Calculated properties

PET-MAD-S 1.6 (machine-learned potential) predicts that B$_2$AsSb in R3m, no. 160 (+2.4% (0001) biaxial strain, out-of-plane dimension fixed) has an E$_{strained}$ − E$_{unstrained}$ of 16.30 meV per atom and a mean in-plane stress (negative in compression) of 6.564 GPa.
HSE06+D3(BJ) predicts that NbSnS$_2$Se$_2$ in P$\bar{3}$m1, no. 164 (biaxially strained by -2.4% in the (0001) plane) has an average DOS within approximately ±0.2 eV of the Fermi level of 0.269 states/eV per atom, an E$_{strained}$ − E$_{unstrained}$ of 14.67 meV per atom and a mean in-plane stress (negative in compression) of -4.840 GPa.